Zr6Al2P (P-62m) was studied in DFT-PBEsol, where its electronic density of states near the Fermi level (within about 0.2 eV) equals 1.043 states/eV per atom, its Hill shear modulus equals 57.69 GPa, its polycrystalline Young's modulus (Hill) equals 149.1 GPa, its elastic stiffness coefficient c11 equals 199.7 GPa, its elastic stiffness coefficient c12 equals 75.03 GPa and its elastic stiffness coefficient c13 equals 88.52 GPa.